Compound & Space group & System & Method & Remark & Result & experiment \\
\hline
BaB$_2$GeO$_6$ & R$\bar{3}$ & - & r2SCAN+rVV10 & - & calculated maximum bandgap in the neighbourhood of the Fermi energy 4.970 eV; calculated ε(lowest unoccupied) − ε(highest occupied) 4.970 eV & - \\
FeGe2 & I4/mcm & Sb substituting for Ge, 1 in 16 & HSE06 hybrid DFT & - & electronic density of states near the Fermi level (within about 0.4 eV) 0.243 states/eV per atom; electron spin polarization in an energy window around E$_F$ 31.88 %; total spin moment m$_s$ of the cell 17.35 Bohr magnetons; largest on-site spin moment 2.633 Bohr magnetons & - \\
trirutile nickel antimonate (100) surface & - & film 7.0 angstroms in thickness & HISS & - & largest on-site spin moment 1.778 Bohr magnetons & - \\
Ti6Pb2O & P-3m1 & (10-10) surface, 20.6 Å film & HSE06 hybrid DFT & doubtful: it includes the strain energy of another functional's geometry & specific surface energy 1.4 J/m² & - \\
magnesium metasilicate post-perovskite & - & - & HSE06 hybrid DFT & - & calculated maximum bandgap in the neighbourhood of the Fermi energy 7.098 eV; calculated ε(lowest unoccupied) − ε(highest occupied) 7.098 eV & MgSiO3 (enstatite, Pbca): band gap 8.8 eV (300 K, normal-incidence specular reflectance) \\
InPd$_4$Sb$_3$ (100) surface & Imm2 & film 8.1 angstroms in thickness & DFT (PBEsol) & - & specific surface energy 1.0 J/m² & - \\
RuIr$_3$O$_8$ & R$\bar{3}$ & - & AM05 & - & electronic density of states near the Fermi level (within about 0.4 eV) 0.609 states/eV per atom & - \\
RuO2 & C2/m & Cl substituting for O (site 1 of 3), 1 in 24 & BEEF-vdW & doubtful: it includes the strain energy of another functional's geometry & energy of substitution 2.1 eV & - \\
MgLa$_2$Zn$_4$In$_3$ & C222 & indium-site mercury (4-fold site), 1 out of 9 & HSE06 hybrid DFT & - & energy of substitution 0.3 eV & - \\
ScHf$_2$NbO$_8$ & I$\bar{4}$ & neutral scandium antisite on the hafnium site (8-fold site), 24-atom supercell & BEEF-vdW & - & calculated maximum bandgap in the neighbourhood of the Fermi energy 3.290 eV; calculated ε(lowest unoccupied) − ε(highest occupied) 0.000 eV & - \\
Ru$_2$NiAl$_2$ & I4mm & - & PET-OMat-S (machine-learned potential) & - & elastic constant C$_{44}$ 121.6 GPa; Poisson's ratio from the Hill-averaged bulk and shear moduli 0.307; longitudinal sound velocity v$_l$ (polycrystalline) 6.184 km s⁻¹; shear sound speed (polycrystalline) 3.261 km s⁻¹; θ$_D$ from elastic constants 460.7 K & - \\
HfZr12Al3 & P4/mmm & neutral Hf-on-Al antisite (site 1 of 2), 32-atom cell, from the pure elements & r2SCAN meta-GGA & - & defect formation energy 1.9 eV & - \\
Mg$_3$Sn$_5$O$_8$ & Cmm2 & - & r2SCAN+D3(BJ) & - & formation energy from the elements -1.8 eV per atom & - \\
Ti$_4$NbAl$_5$ & Cm & neutral titanium monovacancy (next to 9 Al and 3 Ti), 30-atom supercell, elemental reference states & DFT (PBEsol) & - & defect formation energy 2.0 eV & - \\
HfPt$_2$S$_3$Se$_3$ & P3m1 & - & rVV10 & - & calculated maximum bandgap in the neighbourhood of the Fermi energy 0.223 eV; calculated ε(lowest unoccupied) − ε(highest occupied) 0.223 eV & - \\
simple cubic polonium (311) surface & - & film 11.9 angstroms in thickness & HSE06 hybrid DFT & - & electronic density of states near the Fermi level (within about 0.2 eV) 0.424 states/eV per atom & - \\